Simulation summary

PET-OMat-S (machine-learned potential) predicts that tetragonal FeRh2Ga [#123] has a formation energy of -0.38 eV/atom.

GW (G0W0 from r2SCAN) gives monoclinic C12H6N2O2S2 [#14] (4 GPa) a computed band gap of 2.10 eV.

r²SCAN predicts that hexagonal LaNiSb [#194] (ε_biax = +3.6% in the (10-10) plane, all other strains zero) has a density of states within about 0.2 eV of the Fermi level of 0.477 states/eV per atom, an energy relative to the unstrained cell of 31.56 meV/atom and a mean in-plane stress, positive in tension of 5.548 GPa.

SevenNet-l3i5 (machine-learned potential) gives Zr5Se4 [I4/m] (remark: without LO-TO splitting) a highest zone-center phonon of 206 cm-1.